| formula | symmetry | case | theory | remark | result |
|---|---|---|---|---|---|
| rhombohedral lanthanum aluminate | - | Pd interstitial migration, neutral | HSE06 | - | migration barrier (in all three dimensions) 0.71 eV |
| W3Se4S2 | P-6m2 | interstitial H (H_i), at the defect's most favorable μ limit | r²SCAN+rVV10 with HSE06 band edges | further charges may be stable; The perfect crystal gains by a distortion that a defect or a carrier set off in another calculation, so it is probably unstable at 0 K, and these numbers are for the undistorted form | formation energy with Fermi level at valence band top (charge +1) 1.56 eV; formation energy with Fermi level at valence band top (charge -1) 3.50 eV |
| InSbSe | Pm | - | r²SCAN+rVV10 | - | theoretical least direct gap 1.37 eV; theoretical band gap with spin-orbit coupling 1.03 eV |
| huntite-type neodymium gallium borate | - | Be on the B site (Be_B), 9e Wyckoff site, (x, y, z) = (0.44, 0, 0.5) | HSE06 | further charges may be stable; 4f levels left out | transition level above valence band (0/-1) 0.79 eV; transition level below conduction band (0/-1) 5.85 eV |
| SrCaVF6(10-10) | P-31c | outermost layer Ca (out of CaVF2), subsurface 2 F, VF2 (out of CaVF2) and 2 F, from the bulk band edges | r²SCAN+U | - | ionization potential 2.62 eV |
| CaCuAs | P63/mmc | interstitial H (H_i) | HSE06 | - | transition level above valence band (0/-1) 0.00 eV; transition level below conduction band (0/-1) 0.52 eV |
| Bi2AsTe | R-3m | (10-14) surface, ending in Bi over AsTe | r²SCAN+rVV10 | - | surface energy 0.40 J/m² |
| sillenite bismuth silicon oxide | - | vacancy on the O sublattice (V_O), 8c site (0.41, 0.41, 0.41) | r²SCAN with HSE06 band edges | - | unpaired electrons (charge +2) 0.00; unpaired electrons (charge +1) 1; unpaired electrons (charge 0) 0.00 |